DFT results

amorphous SiO2 with 4.1 OH per nm², reaction Mo(CO)6 → Mo(CO)5* + CO at a full inhibitor layer of benzotriazole (bound by benzotriazole + OH* → C6H4N3* + H2O; 2.1 per nm²), less one molecule per cell,, 1.45 nm² cell by r²SCAN+rVV10 (remark: not checked against measurements; one patch of a glass that a learned potential made; the reference layer relaxed to a lower form; the slab has a lower form) -> TS energy relative to separated reactants 0.72 eV, Ea from the adsorbed state 1.30 eV, TS energy on the inhibited surface relative to that on the uninhibited surface, each at its best site 0.35 eV, reaction energy from the separated reactants to the adsorbed products 0.12 eV, overall reaction energy, separated reactants to separated products 0.39 eV